Task: estimate the HSE result for Ge substituting for P (site 2 of 2) in Al3PSb2 (P3m1) (1 in 8).
Answer: energy of substitution 1.78 eV

Q: What does SevenNet-0+D3(BJ) (machine-learned potential) give for the point defect Ag$_{Zn}$ in β-C$_2$O$_4$Zn (1 in every 4 substituted)?
A: The energy of substitution is 2.84 eV.

Task: estimate the vdW-DF-C09 result for Al substituting for Ga in Zr5Co2Ga (I4/mcm) (1 in 4) (remark: doubtful: it includes the strain energy of another functional's geometry).
Answer: energy of substitution 0.56 eV

Q: What does r²SCAN give for the point defect Au$_{Ni}$ in Al$_5$Fe$_4$Ni (#123) (1 in every 4 substituted) (remark: doubtful)?
A: The energy of substitution is -1.16 eV.

Q: What does SCAN+rVV10 give for the point defect Fe$_{Ni}$ in Ge$_3$NiY$_2$ (#191) (1 in every 4 substituted) (remark: doubtful: it includes the strain energy of another functional's geometry)?
A: The energy of substitution is 1.29 eV.

Q: What does GGA-PBEsol give for In substituting for Al in Hf3Rh2Al3 (P-62m) (1 in 9)?
A: The energy of substitution is 0.18 eV.

Q: What does HSE06+D3(BJ) give for the point defect Sb$_{Te}$ (next to 3 Ta) in Hf$_2$S$_4$TaTe$_2$ (#156) (1 in every 8 substituted) (remark: doubtful)?
A: The energy of substitution is 0.89 eV.

Q: What does GGA-PBEsol give for Y substituting for Ba (14-fold site) in Ba4SrInAl5 (P-6m2) (1 in 12) (remark: doubtful)?
A: The energy of substitution is -0.26 eV.

Q: What does PET-OMat-S (machine-learned potential) give for the point defect Cr$_{V}$ (next to 1 Rh and 13 V) in RhV$_7$ (#139) (1 in every 28 substituted)?
A: The energy of substitution is 0.01 eV.

Task: estimate the r²SCAN+SOC result for the point defect Na$_{Sn}$ in ζ′-Au$_5$Sn (1 in every 4 substituted) (remark: doubtful).
Answer: energy of substitution -0.63 eV

Q: What does GGA-PBEsol give for the point defect Sr$_{Y}$ (8-fold site) in O$_7$TaY$_3$ (#63) (1 in every 12 substituted) (remark: doubtful: the cell's symmetry or starting geometry may have kept it from a lower structure)?
A: The energy of substitution is 3.67 eV.

Task: estimate the r²SCAN-L result for Ga substituting for Sn in SnSi5C6 (Pmm2) (1 in 6) (remark: doubtful: it includes the strain energy of another functional's geometry).
Answer: energy of substitution -0.71 eV

Q: What does r²SCAN+SOC give for the point defect Ba$_{Ca}$ in CaO$_4$Ti$_2$ (#63) (1 in every 6 substituted) (remark: doubtful: it includes the strain energy of another functional's geometry)?
A: The energy of substitution is 2.03 eV.

Task: estimate the SCAN+rVV10 result for the point defect C$_{N}$ in Ca$_2$N (#166) (1 in every 16 substituted) (remark: doubtful: it includes the strain energy of another functional's geometry).
Answer: energy of substitution 3.74 eV

Task: estimate the HSE result for the point defect Pd$_{Cu}$ in CuPt$_7$ (#225) (1 in every 4 substituted) (remark: doubtful).
Answer: energy of substitution 0.87 eV

Task: estimate the HSE result for O substituting for C in HfZr2CN2 (I4/mmm) (1 in 5).
Answer: energy of substitution -2.60 eV

Q: What does DFT-LDA give for Ge substituting for Ga (4-fold site) in Ca2Ag4ZnGa3 (C222) (1 in 9) (remark: doubtful: it includes the strain energy of another functional's geometry)?
A: The energy of substitution is 0.20 eV.

Q: What does SOGGA11 give for the point defect Si$_{Ga}$ (site 3 of 5) in As$_4$Ga$_5$InSb$_2$ (#25) (1 in every 10 substituted)?
A: The energy of substitution is 1.09 eV.

Task: estimate the r²SCAN result for Cd substituting for Cu in CuAlSe2 (P42/m) (1 in 8).
Answer: energy of substitution 0.55 eV

Task: estimate the GGA-PBEsol result for the point defect Mg$_{Na}$ in Ba$_2$H$_6$LiNa (#123) (1 in every 4 substituted).
Answer: energy of substitution -0.14 eV

Q: What does r²SCAN give for the point defect Zn$_{Ga}$ (site 3 of 3) in Ga$_3$La (#12) (1 in every 24 substituted)?
A: The energy of substitution is 0.02 eV.

Task: estimate the r²SCAN result for the point defect Co$_{Pd}$ in PbPdTh (#216) (1 in every 8 substituted).
Answer: energy of substitution 1.86 eV

Task: estimate the MS1 result for the point defect Si$_{S}$ in InS (#58) (1 in every 16 substituted) (remark: doubtful: it includes the strain energy of another functional's geometry).
Answer: energy of substitution 2.57 eV

Q: What does DFT-LDA give for the point defect Ni$_{V}$ in NV (#109) (1 in every 18 substituted) (remark: doubtful: it includes the strain energy of another functional's geometry)?
A: The energy of substitution is 4.34 eV.